Formula, Symmetry, System, Theory, Remark, Result
amorphous In-Ga-Zn oxide (In:Ga:Zn = 3:1:1), -, "Zn atom (bonded to 4 O; 3.85 Å from the defect) at an O vacancy (charge 0; the missing O was bonded to 2 In and 2 Zn; nearest metals Zn at 1.6 Å, Zn at 1.8 Å, In at 1.8 Å, In at 2.5 Å and Zn at 3.7 Å)", LAK on r2SCAN geometries, "such values missed their lab check; a learned potential made the glass; the sign means little, as η is near 1", zinc-67 quadrupolar coupling C_Q 21.4 MHz
reaction Al(acac)Cl2* → AlCl2* + acac* on Al/Cu-terminated η2-CuAl(001) (axes b < c < a), -, acac: acetylacetonate, optB88-vdW//rev-vdW-DF2, "the same calculation in rev-vdW-DF2 missed its lab check; the saddle has no imaginary mode on a rigid slab; the barrier may be too low, as DFT didn't follow the whole path", activation barrier relative to the adsorbed reactant 1.56 eV; transition-state energy referenced to the vapour-phase reactant -1.04 eV
IrCp(CO)2 adsorbed on Ir(211) precovered with 7.7 NH per nm², -, cell cross-section 1.82 nm^2, rev-vdW-DF2, "this method missed its lab check on clean surfaces; an adsorbate's ring lies on the surface, and has nearly left its metal; a pose with a barely broken bond is lower; an adsorbed state may be short-lived; it may split as it lands", change in adsorption energy relative to the clean surface (positive = weaker binding) 2.09 eV
the reaction ZrCl2* + H* → ZrCl* + HCl* on Al-terminated D023-ZrAl3(110), -, -, RPBE//rev-vdW-DF2, this method puts whole depositions too far uphill, "surface reaction energy ΔE, each adsorbate in its own cell 1.67 eV"
sublimation 1/2 Ti2(C7H17N2O)4O2(s) → TiC14H34N4O3(g) (C7H17N2O has SMILES CN(C)CC([O-])CN(C)C), -, "ordered representation of a disordered molecular crystal, in space group C2/c, primitive cell containing 2 formula units", rev-vdW-DF2, this method missed its lab check on differences between like compounds; this functional's sublimation energies depend on the pseudopotentials, "energy of sublimation in the static-lattice approximation 207.6 kJ/mol; ΔH_subl at 298 K (est., static energy less 2RT) 202.6 kJ/mol"
Ni at the coincidence interface of Ru(0001) with Ti(0001), -, "one solute atom per 1.01 nm², matched at 16:13 surface cells, rotated by 13.9°, Ti strained by 2.2% and 2.2%", PBEsol, "the same calculation in r2SCAN missed its lab check; an idealized interface, with no sites tried inside the Ti; the conductor would break within itself first", "Rice-Wang ΔW_sep per solute, solute retained on the cleaved Ti surface (< 0 embrittling) 0.03 eV"
reaction Pt(CH3)2(CO)2* → Pt(CH3)2(CO)* + CO* on Si-terminated PtSi(011) (axes b < a < c) precovered with 2.5 H per nm², -, cell cross-section 1.58 nm^2, harmonic transition-state theory on RPBE//rev-vdW-DF2, "it may split as it lands; only an estimate, as no saddle converged; may be too fast, as any rise to the separated fragments isn't counted", log10 of the rate constant of the forward reaction in s⁻¹ at 200 °C 7.4; log10 of the rate constant of the forward reaction in s⁻¹ at 300 °C 8.3; log10 of the rate constant of the forward reaction in s⁻¹ at 400 °C 8.9
SiCl₂N(CH₃)₂* → SiClN(CH₃)₂* + Cl* on Co/Si-terminated CoSi₂(110), -, -, rev-vdW-DF2, this method missed its lab check, activation barrier relative to the adsorbed reactant 0.32 eV
bare (100) face of TiN, -, "surface Ti atom (bonded to 5 N, and to Al of the adsorbate; 0.2 Å below the adsorbate-free surface's top heavy atom) beside the adsorbed product of the step AlMe2(OiPr) → AlMe(OiPr)* + Me*, adsorbate coverage of 0.86 per nm²", r2SCAN ΔSCF on r2SCAN+rVV10 geometries, "its lab check passed, but had no case like this; the program warned about the relaxation's electronic state; the product may have lower forms", "Ti 2p3/2 chemical shift referenced to the substrate's own Ti 2p3/2 line -0.35 eV; Ti 2p3/2 CLS in the initial-state approximation, relative to the substrate peak -0.44 eV; Ti 2p3/2 final-state shift vs. the substrate line 0.09 eV"
alpha-Al2O3, R-3c, "Y on Al's site next to Zn on Al's site, charge +2, spin 3/2, about C1 symmetry, nucleus: Al with 6 O at 1.83 to 2.00 Å, 1.91 Å from the atom with the most spin", HSE06, the ground state is unsure; the isotropic part lacks core polarization, principal ²⁷Al hyperfine coupling of smallest magnitude -7.57 MHz; aluminum-27 A-tensor principal value ranked second by magnitude -8.51 MHz; largest-magnitude principal value of the ²⁷Al hyperfine tensor -8.93 MHz
α-cristobalite SiO2(101) with 4.9 single silanols per nm², -, "band of the Hf-O stretch of OH bonded to Hf (mixed with the bend of OH bonded to Hf; the 3rd highest in wavenumber of 3 such; 2 modes per cell) at the reacting site before the step Hf-O-H* + AlMe3 → Hf-O-AlMe2* + CH4 (earlier: HfCl4 binds at O-H and loses Cl as HCl, then H2O replaces the grafted group's Cl with OH, releasing HCl (three times)), 1.6 nm² cell", PBEsol, "not checked against measurements; rough, from few k-points", "infrared intensity per cell, sum of the two in-plane polarizations 420 km/mol"
an O vacancy near the interface of Al2O3 on In0.5Ga0.5As(110), -, "2.5 Å into the amorphous Al2O3 from interface 2, the lower (110) face of In0.5Ga0.5As against Al2O3, at a site bonded to 3 Al", HSE06, one site in one model; includes a wider rearrangement of the stack; not converged with the cell's size; a lower structure may be missing; this method missed its lab check; includes rebonding, "1D configuration coordinate offset ΔQ, charge states +2/0 18.1 amu^½ Å"